Computed values

* MgCd3STe3 (Amm2): r²SCAN hole mass (harmonic mean over directions) 0.295 m_e
* LiMgBi (R3̄m): r²SCAN volume 26.1 Å³/atom